Compound, Functional, Result
MoSe2(0001) (P6_3/mmc)/MgPdF6(0001) (R-3) interface, r2SCAN+rVV10, work of separation 0.47 J/m²; shortest distance across 2.95 Å; interface dipole -2.92 eV
ScPt3(100) (Pm-3m)/NiSb(10-11) (P6_3/mmc) interface, r2SCAN+rVV10, work of separation 3.39 J/m²; shortest distance across 2.52 Å; contact potential 0.82 eV